Computed values

With rev-vdW-DF2, we obtain for Si on the As site (SiAs) in silver arsenate (space group P-43n) (1 of 4 replaced) (remark: doubtful) a density of states N(E) averaged over approximately EF ± 0.4 eV of 0.209 states/eV per atom.
Calculations on Bi on the Si site (BiSi) (next to 2 C) in Si4CGe3 (space group Amm2) (1 of 16 replaced) with MACE-MPA-0 (machine-learned potential) yield an energy of substitution of 0.15 eV.
With r2SCAN, we obtain for Rh2CuSe4 (space group I4_1/amd) an a of 7.282 Å and a unit cell dimension c of 10.31 Å.
Calculations on neutral Ga on the Au site (GaAu) in fluorite-type Ga2Au (supercell of 24 atoms) with r2SCAN yield an average nearest-neighbor outward relaxation at the defect site of 0.027 Å and a largest atomic shift in the host crystal of 0.027 Å.
Calculations on the (100) AuCeSb2 surface (space group P4/nmm) (thickness t = 8.8 Å) with PET-OMat-S (machine-learned potential) yield a surface formation energy of 0.70 J/m².
Calculations on a neutral Ni vacancy (VNi) (site 2 of 2) in NiMgO2 (space group C2/m) (supercell of 24 atoms) with HSEsol yield a calculated maximum gap around the Fermi energy of 1.544 eV, a calculated occupied-unoccupied gap of 0.673 eV, a total spin moment ms of the cell of 6 μ_B and a maximum atom-resolved spin moment of 1.691 μ_B.
With optB88-vdW, we obtain for the (11-20) rhombohedral antimony surface (thickness t = 10.9 Å) (remark: doubtful) an electron work function of 4.48 eV. When Sb (R-3m) is measured, the work function is 4.55 eV (polycrystal, preferred literature value).
With HSE06, we obtain for a sheet of GeSb2Te4 (space group R3m) (1 layer) a calculated lowest direct band-gap energy E_dir of 0.734 eV.